At the DFT-PBEsol level, Ru₂Rh₃Pt₂ intermetallic (space group C2/m, #12) shows a K0 of 309 GPa.

At the DFT-PBEsol level, AgSbSe3 (space group C2/m) shows a K0 of 36 GPa.

According to DFT-PBEsol, MnGaIn intermetallic (space group Amm2, #38) has a K0 of 90 GPa.

At the DFT-HSE06 level, Sn₅Se₆ (tin selenide) (space group C2/m, #12) shows a K0 of 35 GPa.

At the DFT-PBEsol level, AgHg₂AlS₄ (silver mercury aluminum sulfide) (space group I-42m, #121) shows a K0 of 66 GPa.

At the MACE-MPA-0 (machine-learned potential) level, CdZnSn2Sb4 (space group Ama2) shows a K0 of 39 GPa.

According to DFT (LDA), ZrTiCo₂Ni₁₂ intermetallic (space group I4/mmm, #139) has a K0 of 232 GPa.

At the DFT-PBEsol level, CaTiIr₂Ge (calcium titanium iridium germanide) (space group I-4m2, #119) shows a K0 of 143 GPa.

According to DFT-PBEsol, BaMgAuZn intermetallic (space group R3m, #160) has a K0 of 41 GPa.

According to MACE-MPA-0 (machine-learned potential), Cu₂Al₂STe₃ (space group C2, #5) has a K0 of 54 GPa.

According to rVV10, Ga2Te5 (space group C2/m) has a K0 of 23 GPa.

According to SevenNet-l3i5 (machine-learned potential), CsRbMgCrH₆ (space group P3m1, #156) has a K0 of 14 GPa.